Computed values

Calculations on tetragonal La2Be2GeO7 (space group P-42_1m) with r2SCAN yield a strongest infrared line of 528 cm-1, a strongest infrared line's intensity of 1557 km/mol, a total infrared intensity of 9665 km/mol and a highest polar longitudinal frequency of 992 cm-1. Calculations on melilite-type Dy2Be2GeO7 with r2SCAN yield a refractive indices for light polarised (across c) of 1.897 and a refractive indices for light polarised (along c) of 1.856. Calculations on Li2BaSiSe4 (space group I-42m) with r²SCAN+rVV10 yield a highest phonon frequency of 446 cm-1, a highest longitudinal phonon frequency at gamma of 441 cm-1, a mean phonon frequency of 193 cm-1, a Debye temperature of the mean phonon frequency of 371 K, a widest phonon gap of 69 cm-1 and a zero point energy of 35.9 meV/atom. With HSE06 + spin-orbit coupling, we obtain for positive charge carriers (holes) in monoclinic HgC4N2H4Br2 (space group C2/m) a Seebeck coefficient at 300 K (doping 1e+18 per cm³) of 657 μV/K, a Seebeck coefficient at 300 K (doping 1e+19 per cm³) of 459 μV/K, a Seebeck coefficient at 300 K (doping 1e+20 per cm³) of 263 μV/K and a Seebeck coefficient at 300 K (doping 1e+21 per cm³) of 69 μV/K. With r²SCAN and r²SCAN+rVV10, we obtain for monoclinic Ag2RuO2F4 (space group C2/m) (remark: has imaginary modes) an electronic permittivity of 5.78, a refractive index of 2.40, a birefringence of 1.199, a reflectance below the gap of 0.170, an electronic polarisability of 18.0 Å³ per formula unit and a highest polar longitudinal frequency of 854 cm-1. With r2SCAN, we obtain for tetragonal Sr2CuGaO3S (space group P4/nmm) (300 K) a frequency below which heat is carried (50%) of 76 cm-1 and a frequency below which heat is carried (90%) of 374 cm-1. With r²SCAN+rVV10, we obtain for monoclinic C7H2NBr2Cl (space group P2_1/m) a vibrational free energy (50 K) of 145 meV/atom, a vibrational free energy (100 K) of 142 meV/atom, a vibrational free energy (200 K) of 132 meV/atom, a vibrational free energy (298 K) of 116 meV/atom, a vibrational free energy (600 K) of 43 meV/atom and a vibrational free energy (1000 K) of -98 meV/atom. With r²SCAN+rVV10, we obtain for rhombohedral RbLaSeS (space group R3m) (300 K) a frequency below which heat is carried in 100 nm grains (50%) of 57 cm-1 and a frequency below which heat is carried in 100 nm grains (90%) of 104 cm-1. Calculations on orthorhombic InAl2N3 (space group Cmc2_1) with r2SCAN yield a rms displacement at 298 K (N, a) of 0.063 Å, a rms displacement at 298 K (N, b) of 0.063 Å and a rms displacement at 298 K (N, c) of 0.065 Å. With r²SCAN + spin-orbit coupling, we obtain for beta-vanadium pentoxide a undoped carriers of each sign (900 K) of 1e+16 per cm³. Calculations on trigonal BaInGaF6 (space group P3m1) with r2SCAN yield a largest longitudinal e of 1.55 C/m², a largest longitudinal d of 27.6 pC/N, a largest shear d of 46.5 pC/N, a size of hydrostatic d of 29.1 pC/N, a largest longitudinal g of 128 mV m/N and a largest thickness coupling k2 of 20.4 %. With r2SCAN, we obtain for T′-neodymium cuprate (space group I4/mmm) (remark: 4f levels left out) an energy above hull of 0.0 meV/atom, a density of 7.22 g/cm³ and a net moment without 4f moments of 0.00 μB per formula unit. Experimentally, Nd2CuO4 (I4/mmm) has a density of 7.3 g/cm³ (tetragonal).